Calculated properties

Compound  Method  Remark  Thermochemical threshold E_th(0 K) [eV]
the gas-phase dissociative electron attachment e⁻ + Hf(OtBu)3 → Hf(OtBu)2 + OtBu⁻  r²SCAN-D4//ωB97X-D3(BJ)  not checked against measurements  3.58
O⁻ formation from gaseous RhO₃ by electron-induced ion-pair dissociation, leaving RhO₂⁺  ωB97M-V//ωB97X-D3(BJ)  not checked against measurements; spin-contaminated  11.34